Computed values

Cs3SbF6 in R3; DFT (r2SCAN); hole mass (in the ab plane): 21 m_e; hole mass (along c): 8.8 m_e
Bi(TeO3)F in P21/m; DFT (r2SCAN); hole mass (along b): 0.85 m_e; hole mass (along a): 1.8 m_e; hole mass (normal to the ab plane): 12 m_e
Ca2CuSn6 in Amm2; DFT (r2SCAN); field gradient Vzz (Cu): -2.30 ×10²¹ V/m²; field gradient's asymmetry (Cu): 0.11; quadrupole coupling size (Cu): 12.2 MHz; highest NQR line (Cu): 6.13 MHz
K2TlFeF6 in P21/c; hybrid DFT (HSE06); calculated least direct gap: 4.18 eV; calculated band gap with spin-orbit coupling: 4.14 eV
Cu10Al3 in P63/m; DFT (r2SCAN); colour CIELAB (L*): 88; colour CIELAB (a*): 2; colour CIELAB (b*): 23; colour CIELAB (C*): 23
Gd4RuCd in F-43m, 99Ru Mössbauer spectrum; DFT (r2SCAN); isomer shift against Ru metal (Ru): 0.28 mm/s; quadrupole coupling (Ru): 0.48 mm/s; field gradient Vzz (Ru): 6.21 ×10²¹ V/m²; field gradient's asymmetry (Ru): 0.00
Yb3Ag2 in P4/mbm; DFT (r2SCAN); width of hyperbolic range: 0.00 eV; mean interband ε2 from 800 to 2500 nm: 50
Rb5InI6 in C2/m; r2SCAN+rVV10; energy above hull: 15 meV/atom; cohesive energy: 2.79 eV/atom; density: 3.81 g/cm³; formation energy with spin-orbit coupling: -1.482 eV/atom
La2CeNpN4 in P2/m; DFT (r2SCAN); nearest neighbours (Np–N): 2.43 Å; nearest neighbours (Ce–N): 2.51 Å; nearest neighbours (La–N): 2.63 Å
9R-BaMnO3 in R-3m; hybrid DFT (HSE06); sizes of the largest moments within atomic spheres (Mn): 2.61 μB [expt.: BaMnO3 (hexagonal, P63/mmc): ordered moment 3 μB (for Mn, 1.8 K)]
MgFeAlCr3O8 in P1; r2SCAN+U; electron mass (at 5° from [1−11]): 1.4 m_e; electron mass (at 5° from [11−1]): 1.9 m_e; electron mass (at 18° from [1−1−1]): 5.5 m_e
MgZn12Ga6 in R-3; DFT (r2SCAN); calculated band gap: 0.00 eV
HfRhIrGa in I-4m2; DFT (r2SCAN); unscreened plasma energy of free electrons: 5.26 eV; least unscreened plasma energy over polarisations: 2.07 eV; lowest plasmon: 15.56 eV; sunlight absorbed by an opaque piece: 44 %; daylight through a 10 nm film: 22 %; width of hyperbolic range: 1.36 eV
RaCrS3 in P63/mmc; DFT (r2SCAN); states at the Fermi level: 0.99 per eV per atom
Ba3Ir2O7 in I4/mmm; DFT (r2SCAN); absorption of a small sphere in water (400 to 700 nm): 8.0 μm²/μm³; absorption of a small sphere in water (700 to 1350 nm): 15 μm²/μm³
Ba6IrCu2 in Pnnm; DFT (r2SCAN); mean Bader basin volume (Ba): 45.7 Å³; mean Bader basin volume (Ir): 45.5 Å³; mean Bader basin volume (Cu): 46.4 Å³
Zr2FeNiIr2Al2 in P-4m2; DFT (r2SCAN); electrons per atom (filled shells, Zr 4d): 3.1; band centre from the Fermi level (filled shells, Zr 4d): -3.15 eV; electrons per atom (filled shells, Fe 3d): 6.9; band centre from the Fermi level (filled shells, Fe 3d): -1.65 eV; electrons per atom (filled shells, Ni 3d): 8.9; band centre from the Fermi level (filled shells, Ni 3d): -2.01 eV
MgZr2Ir2 in P4/mbm; DFT (r2SCAN); resistivity times mean free path along worst axis: 16.7 ×10⁻¹⁶ Ω m²
ScNbSnC in P-6m2; DFT (r2SCAN); mean Bader basin volume (Sc): 10.6 Å³; mean Bader basin volume (Nb): 14.3 Å³; mean Bader basin volume (Sn): 27.3 Å³; mean Bader basin volume (C): 14.2 Å³
Mg3Cu2Ga in Fd-3m; DFT (r2SCAN); states at the Fermi level per eV per atom of its element (Cu 3d): 0.073; states at the Fermi level per eV per atom of its element (Ga 4s): 0.044; states at the Fermi level per eV per atom of its element (Ga 4p): 0.37
Ca3Pd7P4 in C2/m; DFT (r2SCAN); mean interband ε2 from 800 to 2500 nm: 30
C14H14B2CuN2O8S4 in P-1; r2SCAN+rVV10; other spins edge below the valence band top: 0.91 eV; other spins edge above the conduction band bottom: 0.18 eV
NaTl2AsF6 in Fm-3m; r2SCAN with spin–orbit coupling; valence spin splitting: 0.00 meV; valence spin splitting coefficient α: 0.00 eV Å; conduction spin splitting: 0.00 meV; conduction spin splitting coefficient α: 0.00 eV Å
Mg3Co2Si in Fd-3m; hybrid DFT (HSE06); calculated band gap: 0.00 eV
NiCu5Au6 in Immm; DFT (r2SCAN); mean Bader charge (Ni): 0.29 e; mean Bader charge (Cu): 0.36 e; mean Bader charge (Au): -0.35 e
Cr3SeI4Cl3 in P3m1; r2SCAN+U+rVV10; magnetisation: 0.33 T
KTlOsF6 in C2; DFT (r2SCAN); hole mass (at 21° from [101]): 17 m_e; hole mass (along b): 43 m_e
Rb2NaCuCl6 in Fm-3m; r2SCAN+rVV10; formation energy: -1.62 eV/atom
ScMgRhIr in F-43m; DFT (r2SCAN); volume: 15.6 Å³/atom
C32H20N4 in P-1; r2SCAN+rVV10; elastic constant (C45): -2.8 GPa; elastic constant (C46): 0.0 GPa; elastic constant (C56): 0.2 GPa
Mn3FeNb8O24 in P2; r2SCAN+U; electron mass (along b): 5.2 m_e; electron mass (along a): 11 m_e; electron mass (along c): 16 m_e
SrGa2As2 in P63/mmc; DFT (r2SCAN); hole mass (in the ab plane): 0.49 m_e; hole mass (along c): 0.045 m_e